Calculated properties

Within r²SCAN+rVV10 with HSE06 band edges, Cmcm ZrSi2(010) on Pm-3m CsPbBr3(100) (remark: this method failed a lab check: a barrier's change between two metals on one substrate) is found to have a hole injection barrier of 0.758 eV.
Mo3Nb on amorphous HfO2 was studied in r²SCAN with HSE06 band edges (remark: a learned potential made the glass; doubtful), where its hole injection barrier equals 4.02 eV.
Within r²SCAN with hybrid band edges, the amorphous La0.5Ti0.5O1.5N0.17/4H-SiC interface (remark: a learned potential made the glass) is found to have a valence-band offset ΔE_v (barrier for holes from 4H-SiC into La0.5Ti0.5O1.5N0.17) of 1.73 eV.
Within r²SCAN with HSE06 band edges, AlAu/amorphous SiO2 (remark: a learned potential made the glass; doubtful) is found to have a hole injection barrier of 5.07 eV.
Within r²SCAN with hybrid band edges, the amorphous Al0.9Zn0.1O1.45/GaN interface (remark: a learned potential made the glass) is found to have a valence-band offset ΔE_v (barrier for holes from GaN into Al0.9Zn0.1O1.45) of 1.41 eV.
CrTi/amorphous Al2O3 was studied in r²SCAN with HSE06 band edges (remark: a learned potential made the glass; doubtful), where its hole injection barrier equals 4.67 eV.
Ag/amorphous HfSiO4 was studied in r²SCAN with HSE06 band edges (remark: a learned potential made the glass; doubtful), where its hole injection barrier equals 4.61 eV.
Within r²SCAN with hybrid band edges, the amorphous Al0.5Si0.5O1.27N0.32/GaN interface (remark: a learned potential made the glass) is found to have a valence-band offset ΔE_v (barrier for holes from GaN into Al0.5Si0.5O1.27N0.32) of 0.653 eV.
the amorphous La0.7P0.3O1.8/4H-SiC interface was studied in r²SCAN with hybrid band edges (remark: a learned potential made the glass), where its valence-band offset ΔE_v (barrier for holes from 4H-SiC into La0.7P0.3O1.8) equals 1.59 eV.
amorphous BeZrO3 on 4H-SiC was studied in r²SCAN with hybrid band edges (remark: a learned potential made the glass), where its valence-band offset ΔE_v (barrier for holes from 4H-SiC into BeZrO3) equals 2.18 eV.
Within r²SCAN with hybrid band edges, the amorphous Al0.9Ca0.1O1.45/GaN interface (remark: a learned potential made the glass) is found to have a valence-band offset ΔE_v (barrier for holes from GaN into Al0.9Ca0.1O1.45) of 1.69 eV.